{"formula": "diamond cubic silicon", "case": "iron substitutional, charge +1, spin 3/2, about Cs symmetry, nucleus: Si with 4 Si at 2.36 to 2.38 Å, 3.8 Å from the atom with the most spin, mean of 2 alike", "xc": "r2SCAN on HSE06 geometries", "remark": "not fully relaxed; another electronic state than HSE06's; may be spin-contaminated; sensitive to the k-mesh", "∫(ρ↑ − ρ↓) dV over the atom's Voronoi cell [electrons]": 0.001}